DFT results

At the mBEEF level, GeSc2Se2Te2 (R-3m) shows a V/N of 31.3 Å³/atom.